Computed values

crystal & symmetry & case & functional & remark & result \\
\hline
CrMoO$_{4}$ & Cmmm, No. 65 & - & r2SCAN+U & - & compression modulus 240 GPa \\
MgAl6GeN8 & P21 & - & HSEsol & - & computed SOC-corrected band gap 4.93 eV; mass per unit volume 3.65 g cm⁻³; E$_{hull}$ (compound itself excluded from the hull) 13 meV atom⁻¹ \\
K4ZnSe3 & P21/m & (001) surface & r2SCAN+rVV10 & - & IP 3.28 eV \\
Ba$_{3}$V$_{4}$O$_{13}$ & C2/c, No. 15 & (1 1 -1)-oriented surface & DFT (r2SCAN) & - & γ$_{surf}$ 0.50 J m⁻² \\
CuBe$_{3}$AlO$_{5}$ & P3m1, No. 156 & (01-11)-oriented surface & DFT (r2SCAN) & may be polar & γ$_{surf}$ 1.65 J m⁻² \\
CsTi$_{7}$Bi$_{3}$ & P-3m1, No. 164 & - & r2SCAN+rVV10 & - & magnetic moment 0.00 μB per atom \\
Bi$_{4}$Nb$_{3}$O$_{12}$Cl$_{3}$ & P1, No. 1 & - & r2SCAN+D4 & - & magnetic moment 0.00 μB per atom \\
Na$_{2}$VO$_{3}$ & Cmc2$_{1}$, No. 36 & - & hybrid DFT (HSE06) & - & computed min. direct gap 2.94 eV \\